{"formula": "CdZn4S4Se(1 0 0)", "sg": "I-4m2, #119", "case": "7.8 Å slab", "xc": "PBEsol", "ionization potential [eV]": 5.85}
{"formula": "SnGe7Se3Te5", "sg": "Pm, #6", "case": "neutral Ge(Se) defect (site 1 of 3), cell size N_atoms = 32", "xc": "r2SCAN", "average outward movement of the atoms coordinating the defect site [Å]": -0.160, "largest host-atom relaxation distance [Å]": 0.604}
{"formula": "Sn3PtS8", "sg": "R-3m", "case": "neutral Pt-on-S antisite (next to 3 Sn), 24-atom cell, from the pure elements", "xc": "r²SCAN+rVV10", "remark": "doubtful: it includes the strain energy of another functional's geometry", "E_f [eV]": 1.59}
{"formula": "HfNbSn2S8", "case": "neutral V(Sn) defect (site 2 of 2) in a sheet, cell size N_atoms = 36", "xc": "r²SCAN+D3(BJ)-ATM", "remark": "doubtful", "vacuum work function [eV]": 6.53}
{"formula": "L12 CrPt3", "case": "Pd(Cr) defect, 12.5% Pd doping", "xc": "r2SCAN", "density of electronic states g(E) within roughly 0.4 eV on either side of the Fermi level [states/eV per atom]": 1.151, "degree of spin polarisation around EF [%]": 39.95, "net magnetic moment of the simulation cell (spin only) [Bohr magnetons]": 20.26, "maximum local spin moment [Bohr magnetons]": 3.200}
{"formula": "Ti2WSi2", "sg": "P4/mbm", "xc": "OFR2", "formation energy per atom [eV atom⁻¹]": -0.67}
{"formula": "Al6Ge5", "sg": "R-3c, #167", "case": "Mg(Ge) defect (4-fold site), 1/20 substitution", "xc": "mBEEF", "remark": "doubtful: it includes the strain energy of another functional's geometry", "substitution energy [eV]": 1.92}
{"formula": "Zr2N2Se", "sg": "P6_3/mmc, #194", "xc": "r2SCAN", "cell volume per atom [Å3/atom]": 15.3}
{"formula": "MgAg3Zn3", "sg": "P6_3/m, #176", "xc": "r²SCAN+D4", "cell volume per atom [Å3/atom]": 15.8}
{"formula": "GeSi5(0001)", "sg": "R32, #155", "case": "12.7 Å slab, dangling bonds saturated with H", "xc": "HISS", "CBM depth below vacuum [eV]": 3.50}
{"formula": "Mg4Au3Ga", "sg": "P4/mmm", "case": "(110) surface, 11.6 Å film", "xc": "r²SCAN+SOC", "remark": "doubtful: it includes the strain energy of another functional's geometry", "γ_surf [J/m^2]": 0.85}
{"formula": "GaAl3N3Sb", "case": "neutral V(Al) defect (site 3 of 3) in a sheet, cell size N_atoms = 32", "xc": "HISS", "remark": "doubtful", "vacuum work function [eV]": 4.67}
{"formula": "RbLi2SbSe4", "sg": "I-42m, #121", "case": "neutral Kr(i) defect, cell size N_atoms = 64", "xc": "PBEsol", "theoretical maximum bandgap in the neighbourhood of the Fermi energy [eV]": 1.170, "theoretical HOMO-LUMO energy gap ΔEHL [eV]": 1.170}
{"formula": "Hf2Ti2C3N(11-20)", "sg": "R-3m, #166", "case": "6.3 Å slab", "xc": "PBEsol", "density of electronic states g(E) within roughly 0.2 eV on either side of the Fermi level [states/eV per atom]": 0.425}
{"formula": "RbNaTlBi", "sg": "R3m, #160", "xc": "PBEsol", "Debye temperature from elastic wave velocities [K]": 115.0}
{"formula": "LaAuO", "sg": "P4/nmm, #129", "case": "Zn(Au) defect, 1/16 substitution", "xc": "r2SCAN", "length of lattice vector a [Å]": 4.049, "lattice constant c [Å]": 7.568, "average distance from the dopant site to its 9 nearest neighbors [Å]": 3.203, "change in average atomic volume [%]": 0.026}